DFT results

[r²SCAN] Ag3Mg2SbO6 (R-3c): formation energy per atom = -1.62 eV/atom
[r²SCAN] hcp Co (P63/mmc): formation energy per atom = 0.03 eV/atom [lab value: Co (β, fcc, Fm-3m): formation enthalpy = 0.11 kcal/mol (298 K, relative to α hexagonal Co)]
[r²SCAN] Ti4GeN3 (P63/mmc): formation energy per atom = -1.63 eV/atom
[r²SCAN] AuCdSn (F-43m): formation energy per atom = -0.20 eV/atom
[HSE06] AgZn3GaS5 (P1): formation energy per atom = -0.83 eV/atom
[r²SCAN] Sr3Ga2O6 (R3): formation energy per atom = -2.63 eV/atom
[HSE06] Sr6CdZr(BO3)6 (R-3): formation energy per atom = -2.85 eV/atom
[r²SCAN+rVV10] CsSn2Bi2 (I4/mmm): formation energy per atom = -0.19 eV/atom
[r²SCAN] Ba4BiAsO (I4mm): formation energy per atom = -1.75 eV/atom
[r²SCAN] BaCu3Ge2 (C2/m): formation energy per atom = -0.27 eV/atom
[r²SCAN+rVV10] KDy(CO3)2 (C2/c): formation energy per atom = -2.37 eV/atom
[HSEsol] Cu2Ga2Te3S (C2): formation energy per atom = -0.46 eV/atom
[r²SCAN] KLi3TiO4 (P-1): formation energy per atom = -2.54 eV/atom
[r²SCAN] SrPtGe2 (Cmcm): formation energy per atom = -0.72 eV/atom
[r²SCAN] Ca3Ga2N4 (C2/c): formation energy per atom = -0.93 eV/atom
[r²SCAN] GaAlAsP (R3m): formation energy per atom = -0.58 eV/atom